Simulation summary

crystal  space group  case  functional  result
ZnAu2Sn  Fm-3m  -  HSE06  cell volume per atom 19.0 Å^3/atom
triclinic AuInTe2  P1  -  LDA  cell volume per atom 28.1 Å^3/atom
TiAl3-type VPd3  -  [100], [001] shear strain component = +1.5%  PBEsol  magnetic moment 0.08 μB per atom
tetragonal Zr3Pd4Bi2As2  I-42m  -  r2SCAN  ΔE_f -0.68 eV per atom